Simulation summary

## a free-standing (110) film of 8 cation layers cut from polar orthorhombic (Pca21) ZrO2, polar axis c, with 4 H2O taken up on each face per 37 Å² cell
r2SCAN on r2SCAN+rVV10 geometries results
remark: the same calculation in r2SCAN+rVV10 missed its lab check
E_surf (mean of both faces, relative to the crystal and free H2O at 0 K): -0.7 J/m^2
adsorption energy per H2O relative to the bare film (negative if favorable): -1.341 eV

## RuAl (space group Pm-3m), (2 -1 1) surface, unreconstructed, vicinal to Al-ended (100), second lowest-energy edge termination in PBEsol at midway chemical potentials, whose least coordinated atom is Al with 4 neighbours, with 1 more Al atom per period than the crystal and its terraces would have
RPBE on rescaled PBEsol geometries results
remark: not checked against measurements
E_surf (chemical potentials midway between the pure elements' limits): 2.2 J/m^2

## orthorhombic TiSi2 (titanium disilicide) (space group Fddd), (113) face, outer planes as cut: Si/Si/Si/Ti at depths of 0.0/0.2/0.8/1.0 Å, axes: 4.8 × 8.3 × 8.5 Å
r2SCAN+rVV10//rev-vdW-DF2 results
remark: not checked against measurements
E_surf (at mid-range chemical potentials): 2.1 J/m^2

## m-Hf0.5Zr0.5O2 (100) slab in vacuum (P21/c, 6 cation layers), Hf and Zr on alternating planes, each surface covered with 1 HCl per 27 Å² cell
LDA on r2SCAN+rVV10 geometries results
remark: not checked against measurements
E_surf (mean of both faces, relative to the crystal and free HCl at 0 K): 0.6 J/m^2
formation energy relative to monoclinic P21/c bulk and gas-phase HCl at 0 K: 178.4 meV per cation
adsorption energy per HCl relative to the bare film (negative if favorable): -2.213 eV

## a free-standing (112) film of 8 cation layers cut from tetragonal (P42/nmc) HfO2, indexed on a 3.6 × 3.6 × 5.2 Å cell, with 1 HF taken up on each face per 36 Å² cell
one-shot HSE06 on r2SCAN+rVV10 orbitals and geometries results
remark: not checked against measurements; it may have no barrier to the lower form; only metastable
E_surf (mean of both faces, relative to the crystal and free HF at 0 K): 0.3 J/m^2
formation energy relative to monoclinic P21/c bulk and gas-phase HF at 0 K: 253.7 meV per cation
adsorption energy per HF relative to the bare film (negative if favorable): -3.057 eV

## free-standing α-Ga2O3(01-12) thin film (corundum, R-3c, 8 cation layers), 1 adsorbed H2O per face per 27 Å² surface unit cell, indices based on a 5.0 × 5.0 × 13.4 Å unit cell
r2SCAN+rVV10 results
remark: this method missed its lab check
E_surf (mean of both faces, relative to the crystal and free H2O at 0 K): 0.8 J/m^2
adsorption energy per H2O relative to the bare film (negative if favorable): -1.568 eV

## CoSi2 (cobalt disilicide), (111) face, fluorite phase, no surface reconstruction, intact Si-Co-Si triple layer on top
RPBE on rescaled PBEsol geometries results
remark: not checked against measurements
E_surf: 1.3 J/m^2

## NiAl (space group Pm-3m), (3 -1 1) surface, unreconstructed, vicinal to Al-ended (100), second lowest-energy edge termination in PBEsol at midway chemical potentials, whose least coordinated atom is Al with 6 neighbours, stoichiometric
LDA on rescaled PBEsol geometries results
remark: not checked against measurements
E_surf (chemical potentials midway between the pure elements' limits): 2.3 J/m^2